DFT results

According to PET-MAD (a learned potential), oxygen on a monolayer of Ti on Ta(110) has an oxygen adsorption energy (θ = 1/4 ML) of -7.12 eV, a differential O adsorption energy from 1/4 to 1/2 ML of -7.01 eV, an energy of adsorption of additional oxygen from 1/2 up to 1 monolayer coverage of -6.23 eV and a frequency of the oxygen vibration normal to the surface at 1/4 ML coverage of 480 cm^-1.
At the r2SCAN (our DFT code, free layers: 2, layers: 4) level, oxygen on Ir(111) at +4% strain shows an oxygen adsorption energy (θ = 1/4 ML) of -2.32 eV, a work function at 1/4 ML relative to the clean surface of -0.06 eV and a frequency of the oxygen vibration normal to the surface at 1/4 ML coverage of 422 cm^-1.
At the r2SCAN (VASP, on a learned potential's structure, mesh ang: 32) level, a Σ11(113) grain boundary in Cu with C at interstitial site 1 (2-fold supercell) shows a GB segregation energy E<sub>seg</sub> per defect of -0.862 eV.
At the CCSD(T) at the basis limit level, SiH<sub>2</sub> insertion into H<sub>3</sub>Si-OH shows a BE of the complex of 58.63 kJ mol⁻¹, an energy of the insertion transition state relative to the free reactants of -28.52 kJ mol⁻¹ and a product energy relative to separated reactants of -215.49 kJ mol⁻¹.